{"formula": "PdAl", "sg": "P213", "case": "Mg_Pd center, doped with 6.25% magnesium", "xc": "DFT-r2SCAN", "unit-cell edge length a [Å]": 4.887, "avg. dopant–NN distance (13 neighbors) [Å]": 2.839, "volumetric strain based on volume per atom [%]": 1.390}
{"formula": "potassium bismuth disulfide(10-10) slab", "sg": "P-3m1", "case": "t_film = 7.0 Å", "xc": "DFT-HSE06", "ionization potential (IP) [eV]": 5.7}